Simulation summary

half-Heusler LuPtSb (F-43m), As substituting for Sb, 1 in 8 by DFT-LDA → computed HOMO-LUMO gap 0.000 eV
Na3Ba3As2Bi, (10-10) surface slab, thickness t ≈ 7 Å (ordered-cell indices), Ca substitution at the outermost Ba sites by r²SCAN → electron affinity χ 2.5 eV
Lu2SnTe (I-42d, No. 122) by OFR2 → hole effective mass (harmonic mean over directions) 0.480 m0
(001)-oriented Sr2SnS3 surface (C2/c, No. 15), 4.0 Å thick by GGA-PBEsol → electron affinity χ 2.9 eV